Computed values

optB88-vdW gives a neutral Zn vacancy (site 3 of 5) in MgCd2Zn5O8 [Pm] (32-atom cell, from the pure elements) (remark: doubtful: it includes the strain energy of another functional's geometry) a formation energy of 6.50 eV.